{"compound": "amorphous InGaZnO4 quenched at 270 K/ps", "system": "O atom (bonded to 3 In and 1 Zn at 1.88 to 2.33 Å), pristine structure from quench run 6", "method": "r2SCAN with semicore states", "remark": "such values missed their lab check; a learned potential made the glass", "¹⁷O quadrupolar coupling constant C_Q [MHz]": 2.39}